Calculated properties

Mg₃O₅Zn₂ (I4/mmm, no. 139) was studied in HSE06, where its min[E_CB2(k) − E_CB1(k)] for k near the CBM (HSE06, up to 5 eV) equals 2.23 eV.

Within HSE06, BeGeN₂ (Pmc2₁, no. 26) is found to have a min[E_CB2(k) − E_CB1(k)] for k near the CBM (HSE06, up to 5 eV) of 1.27 eV.

Ga2Ge2O7 (P2/m) was studied in HSE06, where its min[E_CB2(k) − E_CB1(k)] for k near the CBM (HSE06, up to 5 eV) equals 1.06 eV.

AsClO₄Sr₂ (Cmce, no. 64) was studied in HSE06, where its min[E_CB2(k) − E_CB1(k)] for k near the CBM (HSE06, up to 5 eV) equals 1.40 eV.